r²SCAN gives Mg2SrUO6 (R-3) a min. optical phonon freq. at Γ (imag. as negative) of 101.2 cm-1, an average electronic part of the relative permittivity of 3.705, a n$_{avg}$ (long-wavelength limit, mean over directions) of 1.925 and an extraordinary minus ordinary refractive index of 0.135.
MACE-MPA-0+D3(BJ) (machine-learned potential) gives cesium rubidium lead bromide (CsRbPb$_{2}$Br$_{6}$) (P4/mmm) a min. optical phonon freq. at Γ (imag. as negative) of -35.18 cm-1.
r²SCAN predicts that palladium sulfide (Pd$_{5}$S) (C2/m) has a min. optical phonon freq. at Γ (imag. as negative) of -123.6 cm-1.
MACE-MPA-0 (machine-learned potential) predicts that Ge$_{4}$SnO$_{5}$ (I4) has a min. optical phonon freq. at Γ (imag. as negative) of -173.7 cm-1.
MACE-MPA-0 (machine-learned potential) predicts that NaCuSe (Cmme) (remark: doubtful: it relaxed to a cell whose proportions differ from the given one's by over 8%) has a min. optical phonon freq. at Γ (imag. as negative) of 68.45 cm-1.
SevenNet-0 (machine-learned potential) predicts that lead tin magnesium telluride (Pb$_{2}$SnMgTe$_{4}$) (R$\bar{3}$m) has a min. optical phonon freq. at Γ (imag. as negative) of 35.68 cm-1.
GGA-PBEsol predicts that Cd$_{2}$Pb$_{2}$S$_{3}$Se (Pmm2) has a min. optical phonon freq. at Γ (imag. as negative) of 13.05 cm-1, a photon energy at which the absorption coefficient reaches 10 μm⁻¹ of 2.073 eV, a R(589 nm) of 32.20 %, an index of refraction at 589 nm of 3.541, an extinction coefficient k at 589 nm of 0.518 and an index of refraction at 193 nm of 1.287.
MACE-MPA-0 (machine-learned potential) gives barium tantalum oxide (Ba$_{3}$TaO$_{6}$) (C2/m) a min. optical phonon freq. at Γ (imag. as negative) of -58.30 cm-1.